Calculated properties

formula, system, method, remark, "infrared intensity gained (per cell, as that of one line of the same height) [km/mol]"
Si(110) covered with hydrogen except at the reacting site, "gain peak (mostly the antisymmetric stretch of H bonded to two Si) in the infrared difference spectrum (after less before, reacting groups only, field normal to the surface, 20 cm-1 line width) of the step SiH2Cl* → SiH* + HCl(g) (at two bonded surface atoms (Ge-SiH2Cl and Ge-H)), 1.3 nm² cell", r2SCAN+rVV10, "not checked against measurements; this method's intensities are noisy on Si and Ge, and weak ones by twofold or more; the product may have lower forms", 64
"Si0.5Ge0.5(100)-(2×1), with one H on each dimer atom", "gain peak (mostly the antisymmetric N-C stretch of CH3 bonded to N) in the infrared difference spectrum (after less before, reacting groups only, field normal to the surface, 20 cm-1 line width) of the step Si-H* + Hf(NMe2)4 → Si-Hf(NMe2)3* + HNMe2, 1.2 nm² cell", r2SCAN+rVV10, "not checked against measurements; this method's intensities are noisy on Si and Ge, and weak ones by twofold or more; one random arrangement of the alloy; the product may have lower forms", 16
"NH₂/NH-terminated β-Si₃N₄(0001) (6.0 NH₂ nm⁻², 6.0 NH nm⁻²)", "gain peak (mostly the N-H stretch of weakly hydrogen-bonded NH2 bonded to Hf and Si; the higher in wavenumber of 2 such) in the infrared difference spectrum (after less before, reacting groups only, field normal to the surface, 20 cm-1 line width) of the step N-HfCl3* + NH3 → N-HfCl2(NH2)* + HCl (earlier: HfCl4 binds at N-H and loses Cl as HCl), 1.5 nm² cell", r2SCAN+rVV10, not checked against measurements; the product may have lower forms, 10
"SiO₂ (amorphous, surface OH: 4.1 nm⁻²)", "gain peak (mostly the antisymmetric Si-O stretch of O bonded to two Si) in the infrared difference spectrum (after less before, reacting groups only, field normal to the surface, 20 cm-1 line width) of the step O-H* + SiMe3(NMe2) → O-SiMe2(NMe2)* + CH4, 1.5 nm² cell", r2SCAN+rVV10, "not checked against measurements; one small patch, and a learned potential made the glass; noisy force constants; the product may have lower forms", 270
Ge(110) covered with hydrogen except at the reacting site, "gain peak (mostly the Ge-H stretch of GeH bonded to three Ge) in the infrared difference spectrum (after less before, reacting groups only, field normal to the surface, 20 cm-1 line width) of the step PH3(g) → PH2* + H* (at two bonded surface atoms (bare Ge and bare Ge)), 1.4 nm² cell", r2SCAN+rVV10, "not checked against measurements; this method's intensities are noisy on Si and Ge, and weak ones by twofold or more; the product may have lower forms", 26
hydroxylated α-Al₂O₃(0001) surface with 15.3 bridging OH groups per nm², "gain peak (mostly the O-H stretch of weakly hydrogen-bonded OH bonded to two Al; the higher in wavenumber of 2 such) in the infrared difference spectrum (after less before, reacting groups only, field normal to the surface, 20 cm-1 line width) of the step O-H* + SiMe3(NMe2) → O-SiMe3* + HNMe2, 1.4 nm² cell", r2SCAN+rVV10, not checked against measurements; the product may have lower forms, 46
clean (0001) surface of ruthenium, "gain peak (mostly the antisymmetric C-H stretch of CH3 bonded to N; the higher in wavenumber of 2 such) in the infrared difference spectrum (after less before, reacting groups only, field normal to the surface, 20 cm-1 line width) of the step Hf(NMe2)4 → Hf(NMe2)3* + NMe2*, 1.0 nm² cell", r2SCAN+rVV10, not checked against measurements; the product may have lower forms, 3.8
"hydroxylated MgO(111), with 13.1 bridging OH per nm²", "gain peak (mostly the antisymmetric deformation of CH3 bonded to Si) in the infrared difference spectrum (after less before, reacting groups only, field normal to the surface, 20 cm-1 line width) of the step O-H* + SiMe3(NMe2) → O-SiMe3* + HNMe2, 0.9 nm² cell", r2SCAN+rVV10, not checked against measurements; the product may have lower forms, 6.4
"hydroxylated monoclinic ZrO2(-111), with 4.5 bridging OH per nm²", "gain peak (mostly the O-H stretch of OH bonded to two Zr; the higher in wavenumber of 2 such) in the infrared difference spectrum (after less before, reacting groups only, field normal to the surface, 20 cm-1 line width) of the step O-H* + HfCl4 → O-HfCl3* + HCl, 1.3 nm² cell", r2SCAN+rVV10, not checked against measurements; the product may have lower forms, 1.6
clean Si0.25Ge0.75(001)-2×1, "gain peak (mostly the antisymmetric Si-H stretch of SiH3 bonded to Si) in the infrared difference spectrum (after less before, reacting groups only, field normal to the surface, 20 cm-1 line width) of the step Si2H6(g) → Si2H5* + H* (at the two atoms of one dimer (bare Si and bare Si)), 2.5 nm² cell", r2SCAN+rVV10, "not checked against measurements; this method's intensities are noisy on Si and Ge, and weak ones by twofold or more; the product may have lower forms", 35
"4H-SiC(0001), with one H on each top Si atom", "gain peak (mostly the Si-H stretch of SiH bonded to three C) in the infrared difference spectrum (after less before, reacting groups only, field normal to the surface, 20 cm-1 line width) of the step Si-H* + MoO2Cl2 → Si-MoO2Cl* + HCl, 1.0 nm² cell", r2SCAN+rVV10, not checked against measurements; the product may have lower forms, 22
clean (111) surface of copper, "gain peak (mostly the bend of CH bonded to two C; the higher in wavenumber of 2 such) in the infrared difference spectrum (after less before, reacting groups only, field normal to the surface, 20 cm-1 line width) of the step aniline → NHPh* + H* (aniline dissociates at a bond to H), 0.9 nm² cell", r2SCAN+rVV10, not checked against measurements; the product may have lower forms, 3.8